Calculated properties

monoclinic CaMgAl₂Si₂N₆ [P2₁, No. 4], (201) slab | r2SCAN | surface energy γ 1.98 J/m²
rhombohedral Sc₅Se₆S₂ [R3̄m, No. 166], (011̄2) slab | r2SCAN+rVV10 | surface energy γ 0.42 J/m²
rhombohedral TiVMoN₃ [R3, No. 146], (112̄0) slab | r2SCAN | surface energy γ 3.11 J/m²
GdBi8Ge7SbTe19 [Cm], (001) surface | r2SCAN+rVV10 | surface energy γ 0.16 J/m²
trigonal SiAsH [P3m1, No. 156], (112̄0) slab | r2SCAN | surface energy γ 0.63 J/m²
orthorhombic Mo₃Ge₂Si₄ [Immm, No. 71], (011) slab | r2SCAN | surface energy γ 1.98 J/m²
tetragonal ordered Cd₁.₅Zn₀.₅BeS₃ [I4̄2d, No. 122], (110) slab | r2SCAN+rVV10 | surface energy γ 0.66 J/m²
hexagonal PtReN₂ [P6₃/mmc, No. 194], (202̄1) slab | PBEsol | surface energy γ 2.70 J/m²
rhombohedral NaHfTi₂N₄ [R3̄m, No. 166], (011̄8) slab | r2SCAN | surface energy γ 1.10 J/m²
sulvanite-type Cu₃TaS₄ [P4̄3m, No. 215], (310) slab | r2SCAN (remark: may be polar) | surface energy γ 0.69 J/m²
monoclinic GdCuCd₇Zn₇Te₈Se₈ [Cm, No. 8], (010) slab | r2SCAN+rVV10 | surface energy γ 0.57 J/m²
orthorhombic Ir₅Ge₃ [Pbam, No. 55], (100) slab | r2SCAN | surface energy γ 1.60 J/m²
tetragonal ordered In₀.₇₅Ga₀.₂₅N [I4̄2m, No. 121], (102) slab | r2SCAN+rVV10 | surface energy γ 1.81 J/m²
3R-WS₂, (0001) slab | r2SCAN+rVV10 | surface energy γ 0.19 J/m²
monoclinic CaLa₂Y₂W₂O₁₂ [C2/m, No. 12], (112̄) slab | r2SCAN | surface energy γ 0.85 J/m²
orthorhombic antiperovskite Ba₃SiO, (101) slab | r2SCAN+rVV10 (remark: perhaps lowered by a distortion) | surface energy γ 0.53 J/m²
tetragonal MgCu₂Si₂ [I4/mmm, No. 139], (114) slab | r2SCAN | surface energy γ 1.18 J/m²
Li5Ag5Sc6In4O20 [C2/m], (130) surface | r2SCAN | surface energy γ 1.24 J/m²
monoclinic Ca₁₂Hf₅GeO₂₄ [P2/m, No. 10], (110) slab | r2SCAN | surface energy γ 1.17 J/m²
orthorhombic Hf₂(O₂)(PO₄)₂ [Cmce, No. 64], (201) slab | r2SCAN | surface energy γ 0.88 J/m²
anti-Ruddlesden–Popper Ca₄As₂O [I4/mmm, No. 139], (001) slab | r2SCAN | surface energy γ 0.64 J/m²
pyrochlore Y2Ge2O7 [Fd-3m], (211) surface | r2SCAN | surface energy γ 1.54 J/m²
In3AlO6 [Pnma], (121) surface | r2SCAN | surface energy γ 1.22 J/m²
2H-AuAlO₂, (202̄1) slab | r2SCAN+rVV10 (remark: may be polar) | surface energy γ 1.48 J/m²
rhombohedral ordered CoGaSn₀.₅Ge₀.₅ [R3m, No. 160], (0001) slab, spin-unpolarized | PBEsol | surface energy γ 0.90 J/m²
rhombohedral Bi₂SnS₄ [R3̄m, No. 166], (0001) slab | r2SCAN | surface energy γ 0.03 J/m²
chalcopyrite CdSnP₂ [I4̄2d, No. 122], (103) slab | r2SCAN | surface energy γ 0.73 J/m²
triclinic Zn₁₂As₇Te₂ [P1, No. 1], (102̄) slab | r2SCAN | surface energy γ 0.40 J/m²
Zn3AsTe2 [P63mc], (21-30) surface | r2SCAN+rVV10 | surface energy γ 0.37 J/m²
SrO [P63/mmc], (10-10) surface | r2SCAN | surface energy γ 0.80 J/m²
orthorhombic ZrSiO [Cmcm, No. 63], (150) slab | r2SCAN | surface energy γ 1.00 J/m²
LiCuZnTe2 [R3m], (01-18) surface | r2SCAN | surface energy γ 0.29 J/m²